Calculated properties

r2SCAN meta-GGA gives body-centered cubic Ag3PO4(211) (terminated by O over Ag, from the bulk band edges) a valence band maximum below the vacuum level of 6.47 eV.

r2SCAN meta-GGA predicts that Sr2PtHfO6(10-1) (No. 14) (terminated by 2 O over O, from the bulk band edges) has a valence band maximum below the vacuum level of 5.41 eV.